Simulation summary

With rev-vdW-DF2//r2SCAN+rVV10, we obtain for CH<sub>3</sub>/α-cristobalite SiO<sub>2</sub>(101), surface groups: 2.4 OSiMe3 nm⁻² + 2.4 OH nm⁻² (coverage 0.61 per nm², reacted: CH4 (with H from the surface, unbound)) (remark: not checked against measurements; one of several forms of this termination; other products may be lower) a reactive chemisorption energy, gas-phase reference (negative = exothermic) of -0.41 eV.
Calculations on ZrCl4 adsorbed on Si(100)-(2×1), with one F on each dimer atom (coverage 0.85 per nm², reacted: split into ZrFCl3 (with F from the surface, on F) and Cl (on Si), 1 Zr-Cl bond opened) with RPBE-D3//r2SCAN+rVV10 (remark: not checked against measurements; other products may be lower) yield a reactive chemisorption energy, gas-phase reference (negative = exothermic) of -0.58 eV.